Computed values

According to DFT-r2SCAN, an O atom (bonded to 1 In and 3 Zn; 3.68 Å from the defect) at interstitial H (charge -1; as a hydroxyl; nearest metals Ga at 2.3 Å, Ga at 2.5 Å, Zn at 2.8 Å, In at 2.9 Å and In at 3.0 Å) in amorphous InGaZnO4 (remark: such values missed their lab check; a learned potential made the glass; it may ionize in a larger cell; metals trap two of the electrons, and in HSE06 such forms are almost never as stable as charge +1; includes a lasting rearrangement of the glass) has a ¹⁷O QCC (C_Q) of 1.86 MHz and an EFG asymmetry parameter η of 0.65.